[Eliashberg theory (on r2SCAN's linear response, with PBEsol's spin-orbit correction)] orthorhombic Au1 Ca4 Pd1 (Pmn21), spin-orbit: if heavy: isotropic Eliashberg T_c (r2SCAN, SOC-corrected where applicable) = 0.0 K, superconducting transition temperature from anisotropic Eliashberg theory in r2SCAN, including any correction for spin-orbit coupling = 0.0 K, r2SCAN electron-phonon coupling constant λ including any spin-orbit correction = 0.36, logarithmic moment ω_log of the Eliashberg spectral function at the r2SCAN level, after any spin-orbit correction = 6.8 meV, Sommerfeld coefficient γ (r2SCAN, SOC-corrected where applicable) = 12.29 mJ/(mol K²), λ⟨ω²⟩ = 40.5 meV²
[isotropic Eliashberg theory in r2SCAN] hexagonal Ba1 Pd5 (P6/mmm): isotropic Eliashberg T_c (r2SCAN, SOC-corrected where applicable) = 0.1 K
[isotropic Eliashberg theory in r2SCAN] Sc6SiS5 (C2/m): isotropic Eliashberg T_c (r2SCAN, SOC-corrected where applicable) = 0.3 K
[isotropic Eliashberg theory in r2SCAN] TmNiSi2 (Cmcm): isotropic Eliashberg T_c (r2SCAN, SOC-corrected where applicable) = 0.3 K